TlAgHfTe3 in Cmc21
functional: r2SCAN
calculated min. direct gap: 0.67 eV

cesium rubidium gold phosphide Cs2RbAu3P2 in R-3m, no. 166
functional: r2SCAN+rVV10
calculated min. direct gap: 1.59 eV

CaZn(SeCN)4 in P1, no. 1
functional: HSE06
calculated min. direct gap: 4.23 eV

lead tin telluride Pb3SnTe4 in R-3m, no. 166
functional: HSE06
calculated min. direct gap: 0.89 eV

BaPH in R3m, no. 160
functional: HSE06
calculated min. direct gap: 1.97 eV

BaTiO2S in P4mm, no. 99
functional: r2SCAN
calculated min. direct gap: 1.74 eV

CuScTe2 in P3m1
functional: r2SCAN
calculated min. direct gap: 0.94 eV

lithium hexafluorostannate (Li2SnF6) in P-31m, no. 162
functional: HSE06
calculated min. direct gap: 7.90 eV